Formula & System & Method & Remark & Result \\
\hline
amorphous In-Ga-Zn oxide (In:Ga:Zn = 2:3:1) & Zn atom (bonded to 3 O at 1.85 to 1.96 Å), defect-free, quenched sample 3 & r²SCAN & such values missed their lab check; a learned potential made the glass & C_Q(⁶⁷Zn) 48.1 MHz; asymmetry parameter η of the electric field gradient tensor 0.63 \\
threefold-coordinated Ge with two Si and one Ge neighbours and an unpaired dangling bond, near SiO$_2$ on relaxed Si$_{0.5}$Ge$_{0.5}$(001) & 0.5 Å into the Si0.5Ge0.5 from interface 2, total charge 0, reaction: Ge-H + H′2 → Ge-H′ + HH′ & r²SCAN+rVV10 & one path at one site in one model; the same calculation in HSE06 missed its lab check & activation energy of the forward reaction 2.14 eV; reverse activation energy 2.14 eV; ΔE$_{rxn}$ 0.00 eV \\
vitreous Si$_4$O$_5$N$_2$ & reaction Si-N + HCl → Si-Cl + H-N of one molecule with one Si-N bond, for one 1.62 Å Si–N bond chosen for its low-energy transition state, attacked Si coordinated by 4 N, leaving N by 2 Si, Si–N–Si angle 142° & PBE0-D3(BJ) on r²SCAN+rVV10 geometries & not checked against measurements; a learned potential made the glass & ΔE(free molecule + empty glass → pre-reaction complex) -0.43 eV \\
AlN:Ga,Lu (12.5 and 12.5 cat%, respectively), layered hexagonal structure with the layers fixed flat & stress-free, Al$_{36}$Ga$_6$Lu$_6$N$_{48}$ SQS supercell, one configuration & r²SCAN+rVV10 & - & cell volume normalized per cation site 21.14 Å3; c/a 1.273 \\
Al(N(CH3)2)3 adsorbed on Al/Sc-terminated Al3Sc(111) precovered with 2.0 acac per nm² & 2.03 nm² cell, acac: acetylacetonate & optB88-vdW//rev-vdW-DF2 & the same calculation in rev-vdW-DF2 missed its lab check on clean surfaces; the layer rearranges into a higher form than its reference, and a lower one may exist & adsorption energy ΔE$_{ads}$ (exothermic negative) -1.96 eV; weakening of adsorption relative to the clean surface (positive if weaker) 0.17 eV \\
the gas-phase oxidative addition Ir(C2H4)Cp + Cl2 → Ir(C2H4)CpCl2 & - & PW6B95-D3(BJ)//ωB97X-D3(BJ) & the same calculation in ωB97M-V missed its lab check on transition metals' reaction enthalpies & enthalpy change from reactants to products at 298 K -353.5 kJ mol⁻¹ \\
c-elemental silicon & defect pair of a substitutional Al dopant and a substitutional Te dopant (AlSi–TeSi), net spin moment: 0 μB for charge +1, 1 μB for charge 0 & DD-r²SCAN + one-dimensional multiphonon theory with HSE06 coupling & depends on the cell's size; from an extrapolated curve; other routes probably dominate; such values missed their lab check badly, and real capture can be far faster & electron-capture cross section of the +1 charge state at 300 K, direct multiphonon process 4e-14 cm² \\
the aqueous cleavage of the Si-H bond of SiH2(GeH3)-H (a cluster model of SiGe) by acid hydrolysis with H3O⁺ & 3 further explicit waters, etchant at 1 mol/L, direct path with no adduct & PBE0-D3(BJ)/SMD//B3LYP-D4 & this method missed its lab check; probably too high, as the hydronium must stay beside the bond & free energy of activation ΔG$_{act}$ (25 °C, max. rise from reactants or any prior minimum) 126.0 kJ mol⁻¹; log10 of the Eyring rate constant per bond (s⁻¹) at 25 °C and 1 M etchant -9.3 \\
(0001) face of wurtzite-structure ZnO after hydroxylation, carrying 5.6 OH bridges per nm² & N atom (bonded to 2 C and Si, and to Zn of the surface) of intact adsorbed SiMe3(NMe2), adsorption density 0.92 nm⁻² & r²SCAN ΔSCF on r²SCAN+rVV10 geometries & not checked against measurements; the slab has an unscreened polarization field; a bond of the surface opens & binding-energy offset of the N 1s XPS peak from that of N bonded to 2 C and one Si in gas-phase N-(trimethylsilyl)dimethylamine -0.72 eV; initial-state N 1s CLS (ref.: N bonded to 2 C and Si in gas-phase DMATMS) 0.83 eV; relaxation contribution to the N 1s XPS chemical shift (referenced to N with 2 C and one Si as bonded neighbors in TMSDMA vapor) -1.55 eV \\
interstitial F at the (011) TB in C54-type TiSi$_2$ & solute coverage of one atom per 1.13 nm², a < b < c setting & PBEsol & not checked against measurements; the fracture surfaces are metastable; may depend strongly on the coverage & solute-induced change in the work of separation per solute atom in the Rice-Wang model, solute staying where cleavage leaves it (negative = embrittling) -3.61 eV \\
clean Cu(100) single-crystal surface & ordered monolayer of the phosphonic acid C6H6F9O3P (R-PO(OH)2 → RPO3H* + ½ H2, R = 1H,1H,2H,2H-perfluorohexyl), surface density 2.25 molecules per nm², 1 in each cell & BEEF-vdW on rev-vdW-DF2 geometries & this kind of calculation missed its lab check; such changes were mostly too negative & Φ$_{coated}$ − Φ$_{uncoated}$ -0.61 eV \\
TS3 (aq.) of Ge-O hydrolysis in cluster Ge(OGeH$_3$)$_2$(OH)-OGeH$_3$ modelling GeO$_2$ under acid, H$_3$O⁺ & 3 further explicit waters, etchant at 1 mol/L, associative path; at this point: Ge-O breaks & B3LYP-D4/C-PCM & - & internuclear distance of the scissile Ge–O bond to the leaving group 2.438 Å; imaginary frequency magnitude 62 cm-1 \\